r2SCAN on HSE06 geometries gives a P dopant on an O site in wurtzite zinc oxide (charge 0, spin 1/2, about C1 symmetry, nucleus: O with 4 Zn at 1.96 to 1.98 Å, 3.3 Å from the atom with the most spin) a quadrupole coupling eQVzz/h of ¹⁷O of -0.74 MHz and a net spin on the atom (in its Voronoi cell) of 0.031 electrons.
r2SCAN on HSE06 geometries gives a Pt interstitial in alpha-quartz silica (space group P3221) (charge +1, spin 1/2, about C2 symmetry, nucleus: O with 2 Si at 1.61 to 1.63 Å, 2.67 Å from the atom with the most spin, mean of 2 alike) a quadrupole coupling eQVzz/h of ¹⁷O of -5.35 MHz and a net spin on the atom (in its Voronoi cell) of 0.024 electrons.
r2SCAN on HSE06 geometries gives a Cu dopant on a Ga site in beta-gallium oxide (space group C2/m) (charge 0, spin 1, on the Ga site with 6 O at a mean 2.00 Å, about Cs symmetry, nucleus: O with 2 Ga at 1.83 Å and 1 Cu at 1.94 Å, 1.94 Å from the atom with the most spin) a quadrupole coupling eQVzz/h of ¹⁷O of 7.44 MHz and a net spin on the atom (in its Voronoi cell) of 0.112 electrons.
r2SCAN on HSE06 geometries predicts that a Co dopant on a Hf site in m-hafnium oxide (charge +2, spin 3/2, about C1 symmetry, nucleus: O with 1 Co at 1.90 Å and 3 Hf at 2.17 to 2.29 Å, 1.9 Å from the atom with the most spin) (remark: a lower, rearranged state exists; the ground state is unsure) has a quadrupole coupling eQVzz/h of ¹⁷O of -5.80 MHz and a net spin on the atom (in its Voronoi cell) of -0.043 electrons.
r2SCAN on HSE06 geometries predicts that an oxygen–hafnium divacancy in hafnium silicate (HfSiO4) (space group I41/amd) (charge -3, spin 1/2, about Cs symmetry, nucleus: O with 1 Si at 1.60 Å and 1 Hf at 1.97 Å, 4.0 Å from the atom with the most spin) has a quadrupole coupling eQVzz/h of ¹⁷O of -3.39 MHz and a net spin on the atom (in its Voronoi cell) of 0.019 electrons.
r2SCAN on HSE06 geometries predicts that a Mn dopant on a Ga site in IGZO (InGaZnO4) (space group P2/m) (Ga and Zn ordered in rows, charge +2, spin 1, about Cs symmetry, nucleus: O with 1 Mn at 1.67 Å and 2 Zn at 2.12 Å, 1.67 Å from the atom with the most spin) has a quadrupole coupling eQVzz/h of ¹⁷O of 6.79 MHz and a net spin on the atom (in its Voronoi cell) of 0.024 electrons.
r2SCAN on HSE06 geometries predicts that a Cu dopant on a Ti site in anatase titanium dioxide (charge -2, spin 1/2, about C2v symmetry, nucleus: O with 2 Ti at 1.86 to 1.93 Å and 1 Cu at 1.96 Å, 1.96 Å from the atom with the most spin, mean of 2 alike) has a quadrupole coupling eQVzz/h of ¹⁷O of -2.24 MHz and a net spin on the atom (in its Voronoi cell) of 0.061 electrons.
r2SCAN on HSE06 geometries gives a complex of a H interstitial and a Ge dopant on an Al site in α-alumina (charge -1, spin 1/2, about C3 symmetry, nucleus: O with 3 Al at 1.83 to 1.91 Å and 1 Ge at 1.95 Å, 1.95 Å from the atom with the most spin, mean of 3 alike) a quadrupole coupling eQVzz/h of ¹⁷O of 2.49 MHz and a net spin on the atom (in its Voronoi cell) of 0.065 electrons.
r2SCAN on HSE06 geometries gives a complex of a Mg monovacancy and a N dopant on an O site in rock-salt magnesium oxide (charge -2, spin 1/2, about C4v symmetry, nucleus: O with 6 Mg at 2.07 to 2.13 Å, 3.01 Å from the atom with the most spin, mean of 4 alike) a quadrupole coupling eQVzz/h of ¹⁷O of 0.36 MHz and a net spin on the atom (in its Voronoi cell) of -0.002 electrons.
PBEsol on HSE06 geometries predicts that Cu on Hf's site in HfZrO4 (space group Pc) (polar orthorhombic phase, Hf and Zr in alternate (001) planes, charge -2, spin 1/2, about C1 symmetry, nucleus: O with 2 Zr at 1.95 to 2.05 Å and 1 Cu at 2.21 Å, 2.21 Å from the atom with the most spin) (remark: the sign means little, as η is near 1) has a quadrupole coupling eQVzz/h of ¹⁷O of 1.00 MHz.
r2SCAN on HSE06 geometries predicts that Fe on Si's site in Si2N2O (space group Cmc21) (charge 0, spin 2, about C1 symmetry, nucleus: O with 1 Si at 1.62 Å and 1 Fe at 1.77 Å, 1.77 Å from the atom with the most spin) has a quadrupole coupling eQVzz/h of ¹⁷O of -4.18 MHz and a net spin on the atom (in its Voronoi cell) of 0.147 electrons.
r2SCAN on HSE06 geometries gives a Zr self-interstitial in monoclinic zirconia (space group P21/c) (charge +3, spin 1/2, about C1 symmetry, nucleus: O with 3 Zr at 2.01 to 2.10 Å, 4.0 Å from the atom with the most spin) a quadrupole coupling eQVzz/h of ¹⁷O of -0.94 MHz and a net spin on the atom (in its Voronoi cell) of 0.019 electrons.